compound  space group  case  functional  longitudinal (P-wave) modulus fed into AMSET [GPa]
Ga2AlTe3  C2/m  -  strained cells' stresses (r2SCAN+rVV10)  41
monoclinic In2ZnGeN4  #7  temperature: 600, bands: hse06, carriers: holes, doping: 19  strained cells' stresses (r2SCAN)  259
rhombohedral Bi2TeS2  #166  -  strained cells' stresses (r2SCAN+rVV10)  60
monoclinic Al2Ag2Te3Se  #5  -  strained cells' stresses (r2SCAN+rVV10)  75
ZnGaAlO4  Imma  -  strained cells' stresses (r2SCAN)  335
Ba3In2P4  C2/c  temperature: 600, carriers: electrons, doping: 19  strained cells' stresses (r2SCAN+rVV10)  78
monoclinic Ga2Cu2TeS3  #5  -  strained cells' stresses (r2SCAN)  122
BiInSe3  R3m  -  strained cells' stresses (r2SCAN+rVV10)  55
columbite-type zinc metavanadate  -  -  strained cells' stresses (r2SCAN)  243
rhombohedral ZnCdTeSe  #160  -  strained cells' stresses (r2SCAN+rVV10)  78
alpha-potassium nitrate  #62  -  strained cells' stresses (r2SCAN+rVV10)  36
monoclinic ZnGeAsP  #9  temperature: 300, bands: hse06, carriers: holes, doping: 19  strained cells' stresses (r2SCAN)  143
tetragonal GaCu2BSe4  #82  -  strained cells' stresses (r2SCAN)  135
cubic Al8SbAs7  #216  temperature: 600, carriers: electrons, doping: 19  r²SCAN  129
orthorhombic Zn3CdS4  #31  -  strained cells' stresses (r2SCAN)  112
monoclinic ScVO8S2  #14  -  strained cells' stresses (r2SCAN)  84
cubic La2BaO4  #227  -  strained cells' stresses (r2SCAN)  130
rhombohedral Ni2NbScGe2  #160  -  strained cells' stresses (r2SCAN)  265
monoclinic SnBa2Te3  #15  -  strained cells' stresses (r2SCAN+rVV10)  52
orthorhombic Ba5B3O9CN  #20  -  strained cells' stresses (r2SCAN)  96
monoclinic CoLaN3  #12  -  strained cells' stresses (r2SCAN)  111
CoSbS  P213  temperature: 600, carriers: electrons, doping: 19  strained cells' stresses (r2SCAN+rVV10)  252
CdBeSe2  I-42d  -  strained cells' stresses (r2SCAN)  103
trigonal tungsten sulfoselenide (WSeS)  #164  -  strained cells' stresses (r2SCAN+rVV10)  94